IGZO (P2/m), defect pair of a Li-on-Zn substitution and a F interstitial defect, cation-ordered structure, total magnetic moment 3 μB for q = +1 and 2 μB for q = 0, metastable configuration at q = 0 by HSE06 (remark: the same atoms are lower as another defect; such energies were too low in their lab check) -> photon energy of vertical emission on electron capture at charge +1, if radiative 1.41 eV, vertical absorption energy for exciting a valence band electron to the defect at charge +1 1.61 eV